At the HSE06 level, TlAgCd2Se4 in I-42m shows a calculated band gap of 0.7 eV.